DFT results

| Formula | Space group | Theory | Result |
|---|---|---|---|
| TiFe12 | I4/mmm, #139 | r2SCAN | density of electronic states at εF 0.52 per eV per atom |
| hexagonal Tb(OH)3 | - | r2SCAN | EFG Vzz (O) 12.8 ×10²¹ V/m²; EFG asymmetry parameter η at the O site 0.05; O quadrupolar coupling magnitude 7.91 MHz; highest NQR transition frequency for O 2.37 MHz; EFG Vzz (H) 4.52 ×10²¹ V/m²; EFG asymmetry parameter η at the H site 0.01 |
| CaAgAu2Al2 | P-3m1, #164 | r2SCAN | Bader partial charge averaged over Ca sites 1.46 e; Bader partial charge averaged over Ag sites -0.32 e; Bader partial charge averaged over Au sites -2.14 e; Bader partial charge averaged over Al sites 1.57 e |
| Ba2GeSi3 | Fmmm | r2SCAN | ΔEf -0.42 eV atom⁻¹ |
| PtAg2Au6 | C2/m, #12 | r2SCAN | ρλ along the worst axis 11.5 ×10⁻¹⁶ Ω m² |
| Sr2Pd3In | R-3m, #166 | r2SCAN | ΔEf -0.68 eV atom⁻¹ |
| C16H16CuO4 | P-1, #2 | r2SCAN+rVV10 | ΔEf -0.22 eV atom⁻¹ |
| CaMgSbI | R-3m, #166 | r2SCAN+rVV10 | splitting of the top two valence bands 0.00 eV |